formula, symmetry, method, result
SrNi2RuGa4, R-3m, r2SCAN meta-GGA, quadrupole coupling size (Ni) 1.80 MHz; highest NQR line (Ni) 0.902 MHz; field gradient Vzz (Ru) -1.92 ×10²¹ V/m²; field gradient's asymmetry (Ru) 0.00; quadrupole coupling size (Ru) 21.3 MHz; highest NQR line (Ru) 6.39 MHz
Tb4Ni11In20, C2/m, r2SCAN meta-GGA, energy of formation -0.36 eV/atom
Y2MgPd5Zn2, P4/mbm, r2SCAN meta-GGA, mean Bader charge (Y) 1.75 e; mean Bader charge (Mg) 1.56 e; mean Bader charge (Pd) -1.03 e; mean Bader charge (Zn) 0.05 e
K5TlBr6, C2/m, HSE06 hybrid DFT, computed band gap 5.05 eV
V4P2N, Pbam, r2SCAN meta-GGA, energy of formation -0.99 eV/atom
Au2GeBi, Pmmn, r2SCAN meta-GGA, states at the Fermi level per eV per atom of its element (Au 5d) 0.099; states at the Fermi level per eV per atom of its element (Ge 4s) 0.065; states at the Fermi level per eV per atom of its element (Ge 4p) 0.47; states at the Fermi level per eV per atom of its element (Bi 6s) 0.020; states at the Fermi level per eV per atom of its element (Bi 6p) 0.53
PaOSCl, R3m, r²SCAN shifted to the HSE06 gap+SOC, refractive index at 589 nm (across c) 2.81; refractive index at 589 nm (along c) 2.44
GdCo4B, P6/mmm, r2SCAN meta-GGA, interband ε2 (0.5 eV) 84; interband ε2 (0.75 eV) 53; interband ε2 (1 eV) 42; interband ε2 (1.25 eV) 32; interband ε2 (1.5 eV) 28; interband ε2 (2 eV) 23
C13H21BrMgO, P-1, r²SCAN+rVV10, field gradient Vzz (Mg) -3.73 ×10²¹ V/m²; field gradient's asymmetry (Mg) 0.52; quadrupole coupling size (Mg) 17.9 MHz; highest NQR line (Mg) 5.14 MHz; field gradient Vzz (O) -18.5 ×10²¹ V/m²; field gradient's asymmetry (O) 0.79
MnTiO4, Cccm, r²SCAN+U, electron density of states mass 5.9 m_e; effective density of conduction states at 300 K 3.6e+20 per cm³; distance to the next conduction band of its spin 0.00 eV; hole mass 2.2 m_e; hole density of states mass 2.8 m_e; effective density of valence states at 300 K 1.2e+20 per cm³
Ac2CuGaO6, P4/mmm, r²SCAN shifted to the HSE06 gap, computed onset above band gap 0.30 eV; onset of direct absorption at 10 per μm 2.27 eV; direct absorption at 589 nm 0.00 per μm; efficiency of an ideal solar cell 0.5 μm thick by direct absorption 14.6 %
Yb2Ni12P7, P-6, r2SCAN meta-GGA, shear modulus 69.1 GPa; Young's modulus 184 GPa; Poisson ratio 0.33; density 8.29 g/cm³; hydrostatic bulk modulus 178 GPa; universal anisotropy index 0.08